First-principles data

- SbSe₂ (R-3m, no. 166), 2D slab, 2 layers thick: r²SCAN+D3(BJ) mean distance to the nearest neighbour 2.769 Å, height between the outermost atoms 9.583 Å, mean spacing of the layers 6.266 Å